compound, symmetry, functional, remark, result, experimental value
monoclinic calcium manganese ruthenium oxide (Ca2MnRuO6), "C2/m, no. 12", r²SCAN+U, -, formation energy -2.35 eV/atom, -
orthorhombic barium titanate, "C222_1, no. 20", DFT (r2SCAN), -, electron effective mass 0.93 m_e, BaTiO3 (P4mm): electron mass = 6.5 m_e (n-type)
orthorhombic intermetallic SrAg5Sn7, "Imm2, no. 44", DFT (r2SCAN), -, field gradient Vzz (Sr) -0.48 ×10²¹ V/m²; field gradient's asymmetry (Sr) 0.75; quadrupole coupling size (Sr) 3.53 MHz; highest NQR line (Sr) 0.560 MHz, -
Ba2MgS3, Pnma, r²SCAN+rVV10, -, field gradient Vzz (Mg) -0.64 ×10²¹ V/m²; field gradient's asymmetry (Mg) 0.70; quadrupole coupling size (Mg) 3.07 MHz; highest NQR line (Mg) 0.853 MHz, -
TiTaNi14, P4/mmm, DFT (r2SCAN), -, formation energy -0.17 eV/atom, -
orthorhombic intermetallic Sr3Sn5, "Cmcm, no. 63", DFT (r2SCAN), -, interband ε2 (3 eV) 13; interband ε2 (5 eV) 6.1, -
orthorhombic rubidium potassium lead fluoride (RbKPb2F6), "Amm2, no. 38", hybrid DFT (HSE06), -, theoretical least direct gap 4.76 eV; theoretical band gap with spin-orbit coupling 4.35 eV; theoretical least direct gap with spin-orbit coupling 4.40 eV, -
orthorhombic lanthanum yttrium tantalum oxide (La2YTaO7), "Cmcm, no. 63", DFT (r2SCAN), -, energy above hull 79 meV/atom; cohesive energy 7.23 eV/atom; density 6.82 g/cm³; formation energy with spin-orbit coupling -3.604 eV/atom, -
CsPbNpTe3, P21/m, r²SCAN+rVV10, -, nearest neighbours (Pb–Te) 2.94 Å; nearest neighbours (Np–Te) 3.12 Å; nearest neighbours (Cs–Te) 3.77 Å, -
Rb3Ca2NpO6, C2/m, DFT (r2SCAN), -, formation energy -2.68 eV/atom, -
rhombohedral Fr3(B12H12)At, "R-3m, no. 166", hybrid DFT (HSE06), -, theoretical band gap 4.75 eV, -
PbHgMn2Cl8, P2/m, r²SCAN+U+rVV10, -, hole mass (at 4° from [10−1]) 1.3 m_e; hole mass (along b) 2.9 m_e; hole mass (at 7° from [101]) 5.1 m_e, -
tetragonal yttrium nickel iridium germanide (YNiIrGe2), "P4/nmm, no. 129", DFT (r2SCAN), "metallic, and in good metals electrons carry most of the heat", bulk over shear modulus 2.02; longitudinal sound speed 5.12 km/s; transverse sound speed 2.80 km/s; mean sound speed 3.12 km/s; Debye temperature 365 K; minimum lattice thermal conductivity 0.92 W/(m K), -
VMoFe2, P4/mmm, DFT (r2SCAN), -, states at the Fermi level per eV per atom of its element (V 3d) 0.63; states at the Fermi level per eV per atom of its element (Mo 4d) 0.70; states at the Fermi level per eV per atom of its element (Fe 3d) 0.42, -
tetragonal intermetallic YCuSn2, "P4/nmm, no. 129", DFT (r2SCAN), -, "electrons per atom (filled shells, Y 4d) 2.3; band centre from the Fermi level (filled shells, Y 4d) -2.26 eV; electrons per atom (filled shells, Cu 3d) 9.7; band centre from the Fermi level (filled shells, Cu 3d) -3.31 eV; electrons per atom (filled shells, Sn 5s) 1.4; band centre from the Fermi level (filled shells, Sn 5s) -7.31 eV", -
cubic radium iron tantalum oxide (Ra2FeTaO6), "Fm-3m, no. 225", r²SCAN+U, -, distance to the next valence band of its spin 0.00 eV, -